Formula  Symmetry  System  Method  Result
ZrAl2SrO6  P4/mmm  -  SCAN  average electron effective mass 0.64 m_0
GeBi2Te4  -  2D sheet, in-plane uniaxial ε = +0.5%, ⊥ shortest lattice translation  PET-OMAD-S (machine-learned potential)  strain energy 0.090 meV atom⁻¹; uniaxial stress as force per unit width (positive for tension) 0.253 N/m